Calculations on Au substituting for Pt (next to 6 Fe, 6 Mn, 1 Pd and 1 Pt) in PdPt₂Fe₆Mn₃ (Pmm2) (substituted fraction x = 1/4) with MGGAC yield a density of states within about 0.4 eV of the Fermi energy of 0.580 states/eV per atom, a spin polarization ratio near the Fermi energy of -51.32 %, a total spin moment per cell of 60.78 μB and a largest on-site spin moment of 3.966 μB.
Calculations on Cu substituting for As in CdAs₂ (I4₁22) (substituted fraction x = 1/16) with MACE-MPA-0 (machine-learned potential) yield a ΔE_sub of 1.37 eV.
With DFT (PBEsol), we obtain for an InSbSe₂(112̄0) slab (R3̄m) (14.6 Å thin film) an E_vac − EF of 4.17 eV.
Calculations on K substituting for Li in LiO (P4₂/mnm) (substituted fraction x = 1/16) with HSE06 hybrid DFT yield a cell parameter a of 4.760 Å, a c-axis lattice parameter of 3.547 Å, a ⟨d⟩ from the doped site to its 4 NNs of 2.458 Å and a relative change in volume per atom of 3.681 %.
With r2SCAN meta-GGA, we obtain for a neutral Ti vacancy (next to 3 Ti, 12 Zn and 1 Zr) in ZrTi3Zn8 (P3m1) (36-atom cell) a mean outward relaxation of the nearest neighbours around the defect of 0.004 Å and a maximum atomic displacement in the host lattice of 0.067 Å.
With B3LYP, we obtain for AgLaCaSe₃ (P2₁/m) a calculated largest gap near EF of 2.138 eV and a calculated energy gap between occupied and unoccupied states of 2.138 eV.
Calculations on Rh₃Ta (R3̄m) with r2SCAN-L yield a density of states within about 0.4 eV of the Fermi energy of 0.673 states/eV per atom.
With MGGAC, we obtain for Se substituting for I in Sr2H2BrI (P4mm) (1 in 8) a total spin moment per cell of 1 μB.
With DFT (PBEsol), we obtain for Mg₃CaBa₂ (P4/mmm) an elastic stiffness c33 of 30.29 GPa, an elastic stiffness c44 of 20.01 GPa and a Poisson's ratio νH in the Hill approximation of 0.238.
Calculations on Se substituting for O (site 1 of 3) in keatite (SiO₂) (substituted fraction x = 1/24) with DFT-LDA (remark: doubtful: it includes the strain energy of another functional's geometry) yield a ΔE_sub of 4.78 eV.
With r2SCAN+D3(BJ), we obtain for ordered Si₀.₇₅Ge₀.₂₅S (C2) a hole eff. mass (directional harmonic avg.) of 0.345 mₑ.
With HISS, we obtain for a SmSF(100) slab (P4/nmm) (3.9 Å thin film) an E_vac − E_VBM of 7.37 eV.